Computed values

CaTi2O5 [Pmmn, #59]; PBEsol (remark: without LO-TO splitting); highest phonon wavenumber at q = 0 (without LO–TO splitting) 873 cm⁻¹
PbGeSi6 [Amm2]; PBEsol; lowest zone-center optical phonon frequency (negative if imaginary) 36.12 cm⁻¹
ZrNi2Ge [P6_3/mmc, #194]; PBEsol+DMFT; calculated band gap 0.00 eV
NbCoGa2 [P4/mmm, #123], -2% [100] uniaxial strain; r2SCAN; lowest zone-center optical phonon frequency (negative if imaginary) 116.0 cm⁻¹